DFT results

MoReTe$_{4}$ in P$\bar{6}$m2; DFT (PBE) (remark: doubtful: it includes the strain energy of another functional's geometry); formation energy: 0.01 eV atom⁻¹